Calculated properties

| Formula | Space group | Theory | Rigidity modulus [GPa] | Young's modulus of elasticity [GPa] |
|---|---|---|---|---|
| CuFeLuGe2 | I-4m2 | DFT (PBEsol) | 55 | 143 |
| K4CaAl2H12 | R-3m | r2SCAN meta-GGA | 19 | 46 |
| FeCo3Rh4Si4 | Pm | DFT (PBEsol) | 88 | 233 |
| Mn2FeO3 | Ibam | r2SCAN meta-GGA | 18 | 51 |